| Crystal | Space group | Functional | Enthalpy of formation [eV/atom] | measured |
|---|---|---|---|---|
| Co₂GeO₅ | No. 58 | r2SCAN+U | -1.34 | - |
| AuScO | P-1 | r2SCAN meta-GGA | -2.32 | - |
| AuSbO | No. 11 | r2SCAN+rVV10 | -0.77 | - |
| SrAgNbO₄ | No. 9 | r2SCAN meta-GGA | -2.49 | - |
| CeNi2 | Fd-3m | r2SCAN meta-GGA | -0.31 | - |
| LiRuO₃ | No. 148 | r2SCAN meta-GGA | -1.45 | - |
| tricobalt tetraselenide | No. 162 | r2SCAN meta-GGA | -0.30 | Co0.75Se (alloy, γ): formation enthalpy = -71.4 kJ/mol (873 K result recalculated to 298 K with estimated heat capacity, isopiestic vapour pressure) |
| MnIr₈ | No. 139 | r2SCAN meta-GGA | -0.10 | - |
| SrTi₂H₆ | No. 2 | r2SCAN meta-GGA | -0.54 | - |
| LiBa2InO4 | I-4 | r2SCANh | -2.26 | - |
| Zr₃CO₄ | No. 164 | r2SCAN+rVV10 | -3.03 | - |
| Zn2TiMoN4 | P63/mmc | r2SCAN meta-GGA | -0.68 | - |